First-principles data

- ZrPd6Au in P4/mmm, no. 123: PBEsol mass density 12.49 g/cm³, decomposition energy ΔEd (compound minus competing phases) 1 meV atom⁻¹, N(EF) 0.63 per eV per atom